First-principles data

V2FeGa (Ama2), neutral V vacancy (site 2 of 2), 32-atom cell by r2SCAN meta-GGA → electronic density of states near the Fermi level (within about 0.4 eV) 0.814 states/eV per atom
LaAu$_4$AgGa$_2$ (#166), neutral gallium-on-silver antisite (GaAg), relative to the pure elements, supercell of 32 atoms by DFT (PBEsol) (remark: doubtful) → formation enthalpy -0.39 eV